unimolecular gas-phase decomposition of Mo(CO)(PF3) to Mo(CO) + PF3 by B2GP-PLYP-D3(BJ)//ωB97X-D3(BJ) (remark: not checked against measurements; a ground state's spin is unsure) -> energy required to break the bond at T = 0 K 1.95 eV